Computed values

Crystal  Space group  System  Method  Remark  Result
ordered Hg0.5Mg0.5S  R3m, rhombohedral  -  PET-OMAD-S (machine-learned potential)  -  average volume per atom 24 A^3/atom
Ge2Cu3ZnO6  P4mm, tetragonal  in the Ge2Sn3ZnO6 lattice  rev-vdW-DF2  doubtful  total magnetic moment per atom 0.0 Bohr magnetons per atom
Ti3GaN2  P6_3/mmc, hexagonal  pressurized to 10 GPa  HISS  -  calculated E_gap 0.0 eV
CrRh4NiAl2  P4/mmm, tetragonal  -  r2SCAN  doubtful  enthalpy of formation -0.6 eV/atom